DFT results

With B1WC, we obtain for SnSSe in Pm (remark: doubtful: it includes the strain energy of another functional's geometry) a configurational energy (Pmn21 ordering taken as zero) of 4.041 meV per atom.